{"compound": "SnTe₀.₅₁₉Se₁.₄₈₁", "space_group": "#164", "system": "random substitutional alloy", "method": "HSE06", "least direct gap at the points calculated [eV]": 1.63}
{"compound": "Zr₀.₈₉₇Ti₀.₁₀₃S₂", "space_group": "#164", "system": "random substitutional alloy", "method": "HSE06", "least direct gap at the points calculated [eV]": 2.46, "computed gap bowing [eV]": 0.47}
{"compound": "ZrTeSe", "space_group": "#164", "system": "random substitutional alloy", "method": "HSE06", "least direct gap at the points calculated [eV]": 1.21}